First-principles data

formula & space group & system & functional & remark & result \\
\hline
ordered ZnS$_{0.5}$Te$_{0.5}$(11$\bar{2}$0) & #160 & 4.0 Å thick film & PBE0@PBE & - & ionization potential (IP) 6.75 eV \\
ordered Cd$_{0.5}$Zn$_{0.5}$O & #156 & N$_{O}$ defect (next to 4 Zn), 1 of 16 replaced & PBEsol & doubtful: the moment doesn't fit the electron count, so bands are partly filled on this k-mesh & computed energy gap between occupied and unoccupied states 0.000 eV \\